DFT results

Compound; Symmetry; System; Theory; Remark; Result
orthorhombic Pd₂LaSbP; #67; substitutional silver impurity at the palladium site (Ag_Pd) (5-fold site), on 1 of 12 sublattice sites; MS1; doubtful: it includes the strain energy of another functional's geometry; ΔE_sub 1.51 eV
orthorhombic Y₂SbO₂; #69; -; DFT (PBEsol); doubtful: it relaxed to a cell whose proportions differ from the given one's by over 8%; volume per atom 19.1 Å3/atom
cubic ZnNi₂Mn (110); #225; 4.0 Å slab; hybrid DFT (HSE06); -; computed bandgap energy 0.00 eV
Pb4Cd2Se5Te; P-3m1; -; DFT (PBEsol); -; "Hill shear modulus 26.21 GPa; Young's modulus E in the Hill approximation 68.17 GPa; elastic tensor component C11 88.94 GPa; elastic tensor component C12 37.98 GPa; elastic tensor component C13 44.02 GPa"